First-principles data

## CH2OH adsorbed on Rh(111) precovered with 1.3 acac per nm², 1.57 nm² cell, acac: acetylacetonate
rev-vdW-DF2 results
remark: this method missed its lab check on clean surfaces
formation energy (against CH4(g), H2O(g) and H2(g)): 0.89 eV

## H_i near the SiO2/4H-SiC(0001) and (000-1) interfaces (structure model 3), 1.7 Å into the 4H-SiC from interface 1, the Si face, (0001), of 4H-SiC against SiO2, bonded to 1 C at charge +1, bonded to 3 Si at charge -1, Fermi level at the VBM of 4H-SiC, against H2 molecules
r2SCAN meta-GGA results
remark: one site in one model; not checked against measurements
formation energy (charge +1): 0.46 eV
formation energy (charge 0): 2.41 eV
formation energy (charge -1): 3.60 eV

## adsorbed N(CH3)2 on Co/Si-terminated CoSi2(110)
optB88-vdW//rev-vdW-DF2 results
remark: the same calculation in rev-vdW-DF2 missed its lab check
formation energy (against CH4(g), NH3(g) and H2(g)): 0.61 eV

## substitutional B on the Si site near the Si3N4 surface covered with SiO2, 0.8 Å into the amorphous SiO2 from interface 2, at a site bonded to 1 N + 3 O, Fermi level at the VBM of amorphous Si3N4, against α-rhombohedral B and Si
HISS results
remark: one site in one model; not checked against measurements
formation energy (charge +1): 3.71 eV
formation energy (charge 0): 3.45 eV
formation energy (charge -1): 4.23 eV